RbKSrCaSb2 in Pmm2; PET-OMat-S (machine-learned potential); mixing enthalpy with respect to P4mm RbKCa2Sb2 and P4mm RbKSr2Sb2 8.911 meV atom⁻¹